Simulation summary

According to r2SCAN ΔSCF on r2SCAN+rVV10 geometries, a C atom (in C5H5; bonded to H and 2 C, and to W of the surface; C-C 1.47 to 1.49 Å, C-surface W 2.14 Å; one of 2 alike) of the adsorbed product of the step RuCp2 → Ru(C5H5)* + C5H5* on clean W(110) (areal coverage of 0.88 per square nanometer) (remark: its lab check passed, but had no case like this; the product may have lower forms) has an EB(C 1s) (EF = 0, calibrated to one experimental line) of 283.63 eV.
At the optB88-vdW//rev-vdW-DF2 level, splitting of Zn(C2H5)2* into Zn(C2H5)* and C2H5* on the (110) face of molybdenum with preadsorbed zinc at 14.3 × 10¹⁴ cm⁻² (lateral cell area: 1.12 nm²) (remark: the same calculation in rev-vdW-DF2 missed its lab check on clean surfaces' barriers) shows a transition-state energy relative to the adsorbed reactant of 0.12 eV, a transition-state energy relative to the gas-phase reactant of -0.61 eV and a ΔETS relative to the clean surface (gas-phase reference for both) of 1.09 eV.
According to r2SCAN meta-GGA, (Zn, Ti)-codoped w-AlN with Zn on 16.7% and Ti on 16.7% of cation sites (cell and ions relaxed to zero stress, one Al32Zn8Ti8N48 SQS cell, single ferroelectric domain) (remark: not checked against measurements) has a piezoelectric stress coefficient e33 of 1.53 C/m², a piezoelectric stress coefficient e31 of -0.51 C/m², a piezoelectric stress coefficient e15 of -0.22 C/m² and a piezoelectric modulus e31,f of a laterally clamped film of -1.13 C/m².
At the harmonic transition-state theory on rev-vdW-DF2 level, the elementary step Mo(HF)NF* → MoNF* + HF* on the Mo/N termination of β-Mo2N(001) (remark: this method missed its lab check on barriers; no saddle, as the path falls straight to the products) shows a base-10 logarithm of the forward reaction rate constant in s⁻¹ at 200 °C of 12.0, a base-10 logarithm of the forward reaction rate constant in s⁻¹ at 300 °C of 12.1 and a base-10 logarithm of the forward reaction rate constant in s⁻¹ at 400 °C of 12.2.
According to r2SCAN meta-GGA, an O atom (bonded to 1 In and 2 Ga; 3.82 Å from the defect) at an O vacancy holding one H (charge -1; as H on metal; the missing O was bonded to 2 In and 1 Zn; nearest metals Zn at 1.8 Å, In at 2.3 Å, In at 2.3 Å, Ga at 3.2 Å and Ga at 3.7 Å) in low-density a-InGaZnO4 (ρ = 4.75 g/cm³) (remark: such values missed their lab check; a learned potential made the glass; metals trap two of the electrons, and in HSE06 such forms are almost never as stable as charge +1) has a ¹⁷O quadrupole coupling C_Q (eQV_zz/h) of 5.50 MHz and an asymmetry ηQ of the quadrupole coupling tensor of 0.57.
According to ωB97X-D3(BJ), gaseous AlHF2⁺ (doublet, cation of: difluorohydridoaluminium) has a q_Hirshfeld(Al) of 1.16 e, a q_Hirshfeld(H) of 0.24 e, a Hirshfeld (stockholder) charge of each F atom of -0.20 e, a Hirshfeld spin population on the Al atom of 0.22, a Hirshfeld spin population on the H atom of 0.70 and a Hirshfeld spin on each F of 0.04.
At the RPBE on r2SCAN geometries level, the midpoint of the slip by 1/6[11-2] on (111) in a random fcc Ir0.5Rh0.5 alloy (without segregation) (remark: not checked against measurements) shows a GSFE of 533 mJ/m².
At the RPBE on rescaled rev-vdW-DF2 geometries level, Pt substituting for one Si atom at a depth of 2.5 Å in Ni/Si-terminated NiSi(111) (c > a > b cell setting) (remark: the same calculation in rev-vdW-DF2 missed its lab check on pure metals) shows a substitutional energy of Pt at the Si site (μ_Pt and μ_Si from the pure solids) of 0.86 eV and a segregation energy relative to the equivalent site 4.9 Å below the surface (negative if this site is favored) of -0.38 eV.